Simulation summary

C2TiZr2 [C2/m, no. 12] by r2SCAN meta-GGA -> ΔE_f -0.8 eV atom⁻¹
Mn3Fe [Pmmm], double counting: fixed, kelvin: 600 by r²SCAN+DMFT at 600 K with a fixed double counting -> magnetic-ion share of the DMFT DOS at the gap edge where that share is smaller (0 if gapless or if a wide band sets the gap) 0.00 %
CuSnZr [Pnma, no. 62], (010) face by r2SCAN meta-GGA -> surface energy per unit area 1.5 J/m^2
CInTi2 MAX phase by r2SCAN meta-GGA -> shear modulus μ 106 GPa, Young modulus 254 GPa
NSi3V5 [P63/mcm, no. 193] by derived from r²SCAN and from the RPA on formation and cohesion (on r²SCAN's orbitals) -> absolute difference between the RPA and DFT formation energies 0.092 eV atom⁻¹
Al4O8Sn [C2/m, no. 12] by HSE06 hybrid DFT -> calculated smallest valence-to-conduction band separation at the same k-point 5.55 eV, calculated band-gap energy (incl. SOC) 5.47 eV
MnCo [Pm-3m] by r2SCAN meta-GGA -> max. atomic moment 3.02 Bohr magnetons, saturation magnetic polarisation J_s 2.05 T, absolute spin polarisation at the Fermi level 85 %, lowest energy among non-FM spin configurations, referenced to FM 48 meV per magnetic atom
Cl6Cs2CuMn [C2/m, no. 12] by r2SCAN meta-GGA -> max. atomic moment 4.37 Bohr magnetons, saturation magnetic polarisation J_s 0.17 T, lowest energy among non-FM spin configurations, referenced to FM -13 meV per magnetic atom
Lu2Co3Ru [R-3m], no spin by r2SCAN meta-GGA -> K_0 169 GPa
PtTe5 [P2/m, no. 10] by derived from r²SCAN and from the RPA on the volume (on r²SCAN's orbitals) -> RPA contraction 2.7 %
CuEr4S3 [Cmmm, no. 65] by r2SCAN meta-GGA -> shear modulus μ 46 GPa, Young modulus 118 GPa
Au3K2P2Rb [R-3m, no. 166] by AFQMC on cohesion (against r²SCAN+rVV10) -> AFQMC correction to the cohesive energy -0.20 eV atom⁻¹
C6Cr22W [Fm-3m, no. 225] by r2SCAN meta-GGA -> volume 11 Å³ per atom
TlSe-type In0.5Ga0.5Se by r2SCAN meta-GGA -> volume 26 Å³ per atom
Ga2Ta3 [P4/mbm, no. 127], (221) face by r2SCAN meta-GGA -> work function Φ 4.5 eV
CuV2O6 (copper(II) metavanadate) [P-1, no. 2] by r2SCAN meta-GGA (remark: the magnetic order is undecided) -> total magnetic moment per atom 0.1 μ_B/atom